Simulation summary

[HISS] Ge5Te6 in C2/m, No. 12: electronic density of states near the Fermi level (within about 0.4 eV) = 0.366 states/eV per atom
[BEEF-vdW] Ca3Ru4Ge4 in I-43m, No. 217, Zn substituting for Ge, 1 in 12: electronic density of states near the Fermi level (within about 0.4 eV) = 0.565 states/eV per atom
[r2SCAN] MgCu2-type CeNi2, Ag substituting for Ni, 1 in 16: electronic density of states near the Fermi level (within about 0.4 eV) = 2.099 states/eV per atom
[r2SCAN+rVV10] L12-ordered CrPt3, Sn substituting for Cr, 1 in 8: electronic density of states near the Fermi level (within about 0.4 eV) = 1.036 states/eV per atom, spin polarization P close to the Fermi level = 48.75 %, maximum local spin moment = 3.207 Bohr magnetons